Calculated properties

transition-state theory on r²SCAN+rVV10 gives the reaction Mo(MeCp)(CO)2(NO) → O* + C8H7MoNO2* (Mo(MeCp)(CO)2(NO) = dicarbonyl(methylcyclopentadienyl)(nitrosyl)molybdenum) at a full inhibitor layer of acetylacetone (enol) (bound by Hacac → C5H7O2* + ½ H2; 3.4 per nm²), less one molecule per cell, on pristine TiN(100) (1.78 nm² supercell, gas pressure 10 Pa) (remark: not checked against measurements; from a constrained structure, not a true saddle; the rate leaves out the wait in a deeper state, so may be far too fast; the top may be a constrained point on the way into the layer; with estimated vibrations) a log10 of the net rate per site in s⁻¹, ignoring competing reactions (150 °C) of -1.6 and a log10 of the net rate per site in s⁻¹, ignoring competing reactions (250 °C) of -1.9.

rev-vdW-DF2//r²SCAN+rVV10 predicts that the reaction MoO2Cl2 → MoOCl2* + O* at a full inhibitor layer of (dimethylamino)dimethyl(octyl)silane (bound by SiMe2(nOct)(NMe2) → SiC12H28N* + ½ H2; 2.6 per nm²) on bare Mo(110) (1.54 nm² cell) (remark: not checked against measurements; other bonds change too) has a reaction energy (from the separated reactants to the adsorbed products) of -3.43 eV.

transition-state theory on optB88-vdW//r²SCAN+rVV10 predicts that the reaction WCl5 → WCl4* + Cl* at a full inhibitor layer of aniline (bound by aniline → C6H6N* + ½ H2; 2.7 per nm²), less one molecule per cell, on pristine W(110) (1.48 nm² supercell, gas pressure 10 Pa) (remark: not checked against measurements; an upper limit; with estimated vibrations) has a log10 of the net rate per site in s⁻¹, ignoring competing reactions (250 °C) of 4.1, a log10 of the net rate per site in s⁻¹, ignoring competing reactions (400 °C) of 4.0 and a log10 of the net rate per site in s⁻¹, ignoring competing reactions (550 °C) of 4.0.

r²SCAN+rVV10 gives the reaction Ru(dmbd)(CO)3 → RuC9H10O3* (in which its C bonds to the surface's O; Ru(dmbd)(CO)3 = tricarbonyl(2,3-dimethylbutadiene)ruthenium) on clean a-HfO2 surface (supercell area of 1.19 nm²) (remark: this method missed its lab check on barriers; one patch of a glass that a learned potential made) an activation barrier (from the adsorbed state) of 0.53 eV and a transition-state energy (relative to the separated reactants) of -0.83 eV.

transition-state theory on rev-vdW-DF2//r²SCAN+rVV10 gives bis(cyclopentadienyl)dimethylhafnium adsorbed on a full inhibitor layer of (dimethylamino)trimethylsilane (bound by SiMe3(NMe2) → SiC5H14N* + ½ H2; 1.9 per nm²), less one molecule per cell, on bare Ru(0001) (1.57 nm² cell) (remark: not checked against measurements; the inhibitors move aside, over an unknown barrier; with estimated vibrations) a Arrhenius activation energy of molecular desorption (250 °C) of 1.38 eV, a log10 of the rate constant of molecular desorption in s⁻¹ (150 °C) of 3.8, a log10 of the rate constant of molecular desorption in s⁻¹ (250 °C) of 7.0 and a log10 of the rate constant of molecular desorption in s⁻¹ (350 °C) of 9.1.

transition-state theory on r²SCAN+rVV10 gives (cyclopentadienyl)tris(dimethylamido)hafnium adsorbed on a full inhibitor layer of (dimethylamino)dimethyl(octyl)silane (bound by SiMe2(nOct)(NMe2) + H* → SiC10H23* + C2H7N; 2.8 per nm²), less one molecule per cell, on amorphous SiO2 with 4.1 OH per nm² (1.45 nm² cell) (remark: not checked against measurements; a better pose may have been missed; one patch of a glass that a learned potential made; the reference layer relaxed to a lower form; the slab has a lower form; with estimated vibrations) a Arrhenius activation energy of molecular desorption (250 °C) of 0.73 eV, a log10 of the prefactor of molecular desorption in s⁻¹ (250 °C) of 19.1, a log10 of the rate constant of molecular desorption in s⁻¹ (150 °C) of 10.4 and a log10 of the rate constant of molecular desorption in s⁻¹ (250 °C) of 12.1.

optB88-vdW//r²SCAN+rVV10 predicts that the reaction Ru(tmm)(CO)3 → Ru(tmm)(CO)2* + CO* (Ru(tmm)(CO)3 = tricarbonyl(trimethylenemethane)ruthenium) at a full inhibitor layer of butanal (bound by butanal → C4H7O* + ½ H2; 6.1 per nm²), less one molecule per cell, on bare Co(0001) (1.47 nm² cell) (remark: not checked against measurements; a spectator ligand has slipped on or left its metal; the inhibitors move aside, over an unknown barrier; the reference layer relaxed to a lower form) has a reaction energy (from the separated reactants to the adsorbed products) of 0.58 eV.

transition-state theory on ωB97M-V//r²SCAN+rVV10 predicts that the reaction [C8H17O3P]H* + HfCl4 → [C8H17O3P]HfCl3* + HCl at a full inhibitor layer of octylphosphonic acid (bound by OctPO3H2 + NH2* → PC8H18O3* + NH3; 4.3 per nm²), less one molecule per cell, on a-Si3N4 surface bearing 4.3 NH2 groups and 4.3 NH groups per nm² (1.16 nm² supercell, gas pressure 10 Pa) (remark: not checked against measurements; from a constrained structure, not a true saddle; its edge-sharing tetrahedra may be unusually reactive; one patch of a glass that a learned potential made; the reference layer relaxed to a lower form; the slab has a lower form; the top may be a constrained point on the way into the layer; with estimated vibrations) has a Arrhenius activation energy of the reaction from the adsorbed state (250 °C) of 0.18 eV, a log10 of the rate constant of the reaction from the adsorbed state in s⁻¹ (250 °C) of 10.3 and a log10 of the reaction probability per collision (250 °C) of -3.2.